Simulation summary

Tl$_2$ZrF$_6$ (P$\bar{3}$m1, No. 164), (10$\bar{1}$0) surface, 15.8 Å thick layer by HSE => E$_{surf}$ 0.10 J m-2
RuRhPt$_2$Al$_4$ (P4mm, No. 99), (110) surface, 4.3 Å thick layer by GGA-PBEsol => E$_{surf}$ 1.88 J m-2
Ca$_3$Zn$_2$Ge$_4$ (C2/m, No. 12), (010) surface, 6.3 Å thick layer by HISS (remark: doubtful: it includes the strain energy of another functional's geometry) => E$_{surf}$ 0.92 J m-2
YNbSi (P4/nmm, No. 129), (100) surface, 5.9 Å thick layer by r²SCAN => E$_{surf}$ 1.92 J m-2
W$_2$CoPt (I4/mmm, No. 139), (100) surface, 5.6 Å thick layer by GGA-PBEsol => E$_{surf}$ 3.46 J m-2
Nb5Cu (P4/mmm), (110) surface, 7.0 Å film by r2SCAN+SOC (remark: doubtful: it includes the strain energy of another functional's geometry) => E$_{surf}$ 2.30 J m-2
nickel monoboride (NiB) (Pnma, No. 62), (110) surface, 7.8 Å thick layer by PET-OMat-S (machine-learned potential) => E$_{surf}$ 1.95 J m-2
Ba3Sc2Bi4 (C2/m), (010) surface, 4.9 Å film by PET-OMat-S (machine-learned potential) => E$_{surf}$ 0.46 J m-2
ZrWSi (Pnma, No. 62), (001) surface, 8.2 Å thick layer by GGA-PBEsol => E$_{surf}$ 2.73 J m-2
BaNi$_2$Si (P6$_3$/mmc, No. 194), (11$\bar{2}$0) surface, 10.0 Å thick layer by OFR2 (remark: doubtful: it includes the strain energy of another functional's geometry) => E$_{surf}$ 1.09 J m-2
Al$_5$P$_2$As$_3$ (C2, No. 5), (100) surface, 4.4 Å thick layer by vdW-DF-cx (remark: doubtful: it includes the strain energy of another functional's geometry) => E$_{surf}$ 1.58 J m-2
Ti$_6$CBi$_2$ (I4/mmm, No. 139), (101) surface, 4.8 Å thick layer by MACE-MPA-0 (machine-learned potential) => E$_{surf}$ 1.06 J m-2
ferberite (ferrous tungstate), (001) surface, 4.9 Å thick layer by HSE (remark: doubtful: it includes the strain energy of another functional's geometry) => E$_{surf}$ 0.65 J m-2
Hf$_5$Fe$_4$Pd (P4/mmm, No. 123), (101) surface, 9.1 Å thick layer by r2SCAN+rVV10 (remark: doubtful: it includes the strain energy of another functional's geometry) => E$_{surf}$ 3.03 J m-2
Zr$_2$PdGa (P4/mmm, No. 123), (110) surface, 6.4 Å thick layer by PET-OMat-S (machine-learned potential) => E$_{surf}$ 1.36 J m-2
BaAg2SnS2Se2 (C2), (100) surface, 4.1 Å film by GGA-PBEsol => E$_{surf}$ 0.32 J m-2